Computed values

crystal	space group	theory	remark	alloy formation enthalpy from the Cmmm parent compounds ScTaO4 and ScNbO4 [meV/atom]
Sc2TaNbO8	Immm	r²SCAN	doubtful: the cell and its end members may not have kept one structure	0.096